DFT results

transition-state theory on r2SCAN+rVV10 (no better than guessing on published processes) gives the initial uptake of tricarbonyl(trimethylenemethane)ruthenium after the inhibitor trichloro(propyl)silane (100 Pa; a layer with a one-molecule gap in each cell wherever it stays) on bare TiN(100) versus amorphous Si3N4 with 4.3 NH2 and 4.3 NH per nm² (precursor at 10 Pa) (remark: this method missed its lab check on sticking probabilities; first steps on ideal surfaces, not a film's selectivity; one patch of a glass that a learned potential made; the limits are for a further step that takes 1 s or no time; the slab has a lower form; this approach missed its lab check on selectivity; uptake on Si3N4 is rough; uptake on TiN(100) is rough) a lower limit of log10 of the uptake rate on TiN(100) over that on Si3N4 (250 °C) of 5.7, a lower limit of log10 of the uptake rate on TiN(100) over that on Si3N4 (350 °C) of 2.7, a upper limit of log10 of the uptake rate on TiN(100) over that on Si3N4 (250 °C) of 16.5 and a upper limit of log10 of the uptake rate on TiN(100) over that on Si3N4 (350 °C) of 13.5.